DFT results

crystal & symmetry & case & method & remark & result \\
\hline
Os2Al3 & I4/mmm & Os vacancy & RPBE + dilute-defect thermodynamics & the same calculation in r2SCAN missed its lab check on diffusion in compounds; uses lower magnetic states in which it wasn't relaxed & apparent activation energy of defect formation at 300 °C in the perfectly stoichiometric compound 1.66 eV; E$_f$^eff (300 °C, 0.2 at.% excess Al) 0.89 eV; E$_f$^eff (300 °C, 0.2 at.% excess Os) 2.43 eV \\
ScSi & Cmcm & Si self-interstitial, in an open site, not as a dumbbell, lowest such form found & RPBE + dilute-defect thermodynamics & not checked against measurements & apparent activation energy of defect formation at 300 °C in the perfectly stoichiometric compound 3.04 eV; E$_f$^eff (300 °C, 0.2 at.% excess Sc) 4.98 eV; E$_f$^eff (300 °C, 0.2 at.% excess Si) 1.72 eV \\